Computed values

We ran DFT (r2SCAN) on hexagonal SrZnOSe (No. 186) (remark: signs depend on the cell's orientation) and found that its piezoelectric tensor component e15 is 0.40 C m⁻², its piezoelectric tensor component e31 is 0.38 C m⁻² and its piezoelectric tensor component e33 is -0.21 C m⁻².
We ran HSE06+SOC on electron carriers in monoclinic ordered GeTe0.5S0.5 (No. 11) and found that its thermopower S with 1e+18 carriers/cm³ at 600 K is -567 uV/K, its thermopower S with 1e+19 carriers/cm³ at 600 K is -373 uV/K, its thermopower S with 1e+20 carriers/cm³ at 600 K is -206 uV/K and its thermopower S with 1e+21 carriers/cm³ at 600 K is -109 uV/K.